Q: What does r²SCAN give for PrZnSbO [P4/nmm, no. 129]?
A: The vibrational free energy (50 K) is 33 meV/atom, the vibrational free energy (100 K) is 28 meV/atom, the vibrational free energy (200 K) is 7 meV/atom, the vibrational free energy (298 K) is -24 meV/atom, the vibrational free energy (600 K) is -163 meV/atom and the vibrational free energy (1000 K) is -405 meV/atom.

Task: estimate the HSE06 with spin–orbit coupling result for mobile electrons in Sr4Ta2O9 [P6_3/m, no. 176].
Answer: Seebeck coefficient at 600 K (doping 1e+18 per cm³) -569 μV/K, Seebeck coefficient at 600 K (doping 1e+19 per cm³) -372 μV/K, Seebeck coefficient at 600 K (doping 1e+20 per cm³) -189 μV/K and Seebeck coefficient at 600 K (doping 1e+21 per cm³) -66 μV/K

Q: What does GGA-PBEsol give for Fe3Sn4 [C2/m, no. 12]?
A: The phonon-limited resistivity at 300 K is 69 μΩ cm.

Q: What does r2SCAN with spin–orbit coupling give for electrons in La2SnO5 [Pbam]?
A: The highest power factor over relaxation time (with a coefficient of at least 100 microvolt per K, 300 K) is 2.7 ×10¹⁰ W/(m K² s), the highest power factor over relaxation time (with a coefficient of at least 100 microvolt per K, 600 K) is 8.8 ×10¹⁰ W/(m K² s) and the highest power factor over relaxation time (with a coefficient of at least 100 microvolt per K, 900 K) is 22 ×10¹⁰ W/(m K² s).

Q: What does r²SCAN give for GeNb2O6 [Cc, no. 9] (300 K)?
A: The cubic forces at classical thermal displacements percent of harmonic is 14, the four phonon percent of heat carrying phonons scattering is 4 and the tunnelling percent of conductivity is 12.

Task: estimate the r²SCAN result for titanite-type CaSi2O5.
Answer: rms displacement at 298 K (O, a) 0.070 Å, rms displacement at 298 K (O, b) 0.064 Å and rms displacement at 298 K (O, c) 0.071 Å

Task: estimate the r2SCAN+U result for SrVMoO6 [P1, no. 1] (600 K).
Answer: cubic forces at classical thermal displacements percent of harmonic 23, four phonon percent of heat carrying phonons scattering 13 and tunnelling percent of conductivity 32

Task: estimate the r²SCAN result for YNiGa [Pnma, no. 62].
Answer: plasma energy 3.5 eV, root mean square Fermi speed 0.38 ×10⁶ m/s, states of both spins at Fermi level 0.59 per eV per atom, electron phonon coupling lambda 0.51, transport electron phonon coupling 0.51 and phonon energy below which half of the transport coupling lies 13 meV

Q: What does r2SCAN+rVV10 give for LaGaTe2 [P2_1/m, no. 11] (300 K)?
A: The lattice thermal conductivity within one 100 nm grain (a) is 0.77 W/(m K), the lattice thermal conductivity within one 100 nm grain (b) is 0.75 W/(m K) and the lattice thermal conductivity within one 100 nm grain (c) is 0.79 W/(m K).

Q: What does r2SCAN+U and HSE06 give for SrCaNiWO6 [Pc, no. 7]?
A: The strongest infrared line is 594 cm-1, the strongest infrared line's intensity is 1239 km/mol, the total infrared intensity is 10192 km/mol and the highest polar longitudinal frequency is 837 cm-1.

Q: What does r²SCAN give for LaMg2H7 [P4_12_12, no. 92]?
A: The powder d is 0.00 pm/V and the largest d with pump and harmonic polarised alike is 0.00 pm/V.

Q: What does HSE give for Sr2Al2SiO7 [P2_1, no. 4]?
A: The electronic permittivity is 2.72, the refractive index is 1.65, the birefringence is 0.002, the reflectance below the gap is 0.060 and the electronic polarisability is 14.1 Å³ per formula unit.

Q: What does r2SCAN+U give for BaCoP2O7 [P-1, no. 2] (300 K)?
A: The frequency below which heat is carried (50%) is 49 cm-1 and the frequency below which heat is carried (90%) is 175 cm-1.

Q: What does r2SCAN+rVV10 give for CsI2Br [Pnma]?
A: The rms displacement along one axis at 298 K (Cs) is 0.192 Å, the rms displacement along one axis at 298 K (I) is 0.181 Å and the rms displacement along one axis at 298 K (Br) is 0.192 Å.

Task: estimate the r²SCAN result for BiCuOS [P4/nmm].
Answer: volume 16 Å³/atom

Task: estimate the r2SCAN+rVV10 and r2SCAN result for Sr2ZnSbAs [Cmc21].
Answer: electron Frohlich coupling 1.02, electron polaron binding 21 meV, electron polaron mass 0.68 m_e, hole Frohlich coupling 0.703, hole polaron binding 14 meV and hole polaron mass 0.25 m_e

Q: What does r²SCAN give for NASICON-type CdZr4(PO4)6?
A: The hole Frohlich coupling is 5.65 and the mean longitudinal polar phonon is 74 meV.

Q: What does r²SCAN give for gallium orthoniobate [P2/c, no. 13]?
A: The Frohlich mass (hole) is 2.9 m_e and the Frohlich mass (electron) is 1.3 m_e.

Q: What does r²SCAN give for ZrAsO4 [Cm, no. 8] (remark: signs depend on the cell's orientation)?
A: The piezoelectric stress coefficient (e31) is 0.15 C/m², the piezoelectric stress coefficient (e32) is -0.36 C/m², the piezoelectric stress coefficient (e33) is -0.10 C/m² and the piezoelectric stress coefficient (e35) is 0.15 C/m².

Q: What does r2SCAN+rVV10 give for Mg4Te3S [Pmn2_1, no. 31]?
A: The rms displacement at 298 K (Mg, a) is 0.133 Å, the rms displacement at 298 K (Mg, b) is 0.134 Å, the rms displacement at 298 K (Mg, c) is 0.138 Å, the rms displacement at 298 K (Te, a) is 0.125 Å, the rms displacement at 298 K (Te, b) is 0.125 Å and the rms displacement at 298 K (Te, c) is 0.127 Å.

Task: estimate the HSE06 with spin–orbit coupling result for YAuTe2 [Amm2, no. 38].
Answer: undoped Seebeck coefficient with scattering by density of states (300 K) -2 μV/K, undoped Seebeck coefficient with scattering by density of states (600 K) -4 μV/K and undoped Seebeck coefficient with scattering by density of states (900 K) -8 μV/K

Q: What does r2SCAN+U give for AgMgCo2F8 [Amm2, no. 38] (remark: may be too low, without LO-TO splitting)?
A: The highest phonon frequency is 532 cm-1.

In the lab, CdS (P63mc) shows a refractive index of 2.32 (hexagonal, single crystal, at 1150 nm, in the basal plane) and a refractive index of 2.477 (single crystal, at 633 nm, along c, uniaxial crystal).
Q: What does r²SCAN give for wurtzite cadmium monosulfide?
A: The refractive indices for light polarised (across c) is 2.317 and the refractive indices for light polarised (along c) is 2.333.

Q: What does r²SCAN give for chalcopyrite InGaP2 (300 K)?
A: The median free path (heat carriers) is 480 nm, the median speed (heat carriers) is 2.6 km/s and the median lifetime (heat carriers) is 170 ps.